| crystal | space group | system | theory | result | lab value |
|---|---|---|---|---|---|
| A15 Ta3Si | - | - | PBE | calculated band gap 0.00 eV | band gap 0 eV (A15, a metal, no gap) |
| L10 NiFe | P4/mmm | uniaxially strained by -0.75% along [001] | PBE | mean transverse strain 0.246 % | - |
| SnGe2Si3N8 | C2 | - | HSE06@PBE | calculated smallest direct gap 3.944 eV | - |
| Na2SrTa2Te7 | I4/mmm | - | PBEsol | volume 34.2 Å³/atom | - |
| Ga6PAs2Sb3 | Pm | uniaxially strained by +0.5% along [010] | PBEsol | longest distance from P to its first shell of neighbours 2.471 Å | - |
| BaTi2HfO6 | R32 | - | SevenNet-l3i5 (machine-learned potential) | volume 12.5 Å³/atom | - |
| Si2GeSn | P-6m2 | -1.2% biaxial strain in the (0001) plane | PBEsol | density of states within about 0.2 eV of the Fermi level 0.142 states/eV per atom; energy relative to the unstrained cell 3.634 meV/atom; mean in-plane stress, positive in tension -1.953 GPa | - |
| TaVCrC | P-3m1 | at 12 GPa | LAK | density of states within about 0.2 eV of the Fermi level 0.508 states/eV per atom | - |